DFT results

TlAlH4 [I4/mcm], +1.5% biaxial strain in the (001) plane; GLLB-SC; computed energy band gap 1.39 eV
alumina (Al$_{2}$O$_{3}$) [No. 58], at a pressure of 8 GPa; DFT (PBE); computed energy band gap 3.71 eV [experimental value: Al2O3 (phase not stated) at ambient pressure: band gap 8.8 eV (direct)]